{"formula": "V2MnRu3", "sg": "P4/mmm", "case": "(110) surface, 8.5 Å film", "xc": "PBEsol", "remark": "not the ground state", "N(E) within ~0.2 eV of EF [states/eV per atom]": 1.004, "near-EF spin polarization [%]": 11.29, "max. atomic spin moment ms [μ_B]": 3.618}
{"formula": "monoclinic Zr₃TaSe₈", "sg": "C2/m", "case": "2D form, 1 layer", "xc": "HSE06+D3(BJ)", "N(E) within ~0.2 eV of EF [states/eV per atom]": 0.251}
{"formula": "trigonal Nb₆CN₂", "sg": "P3̄1m", "case": "(101̄0) surface, 18.4 Å film", "xc": "r2SCAN", "N(E) within ~0.2 eV of EF [states/eV per atom]": 0.533}
{"formula": "trigonal TiTaC", "sg": "P3m1", "case": "(112̄0) surface, 7.6 Å film", "xc": "r2SCAN", "N(E) within ~0.2 eV of EF [states/eV per atom]": 0.655}